Computed values

When gaseous PCl2(SH) (name: dichloro(sulfanyl)phosphine) is calculated with PBE0-D3(BJ)//ωB97X-D3(BJ) (remark: not checked against measurements), the vertical ionization energy is 9.67 eV, the adiabatic ionization energy is 9.09 eV, the adiabatic electron affinity is 1.48 eV and the anion vertical detachment energy is 3.34 eV.